trigonal Ba2 Mn1 Se6 Ti1 (space group P-3m1), +1.5% (0001) biaxial strain by GGA-PBEsol (remark: not the ground state) => theoretical E_gap 0.0 eV
tetragonal Ba1 Cu1 Zn3 (space group I4mm) by HSE => theoretical E_gap 0.0 eV
In2Al3PAs4 (space group I-4m2), at 2 GPa by HSE => theoretical E_gap 1.9 eV
rhombohedral Ag2 In1 Sb2 Sn1 (space group R3m), uniaxial strain ε = -2.25% along [0001] by SCAN => theoretical E_gap 0.0 eV